| formula | symmetry | case | method | margin for making hydrogen at pH 7 by HSE06 [eV] | margin for making oxygen at pH 7 by HSE06 [eV] | limiting margin for splitting neutral water by HSE06 [eV] |
|---|---|---|---|---|---|---|
| SrNiF6 (strontium nickel fluoride) | R-3m, no. 166 | (11-20) facet, against: water | band alignment (HSE06, as a correction to r2SCAN) | -2.99 | 5.69 | -2.99 |
| (211) Cd2Sb2O7 surface | Fd-3m, no. 227 | against: water | band alignment (HSE06, as a correction to r2SCAN+rVV10) | -1.38 | 2.47 | -1.38 |
| BiI3 | P-31m | (0001) surface | band alignment (HSE06, as a correction to r2SCAN+rVV10) | 0.19 | 1.35 | 0.19 |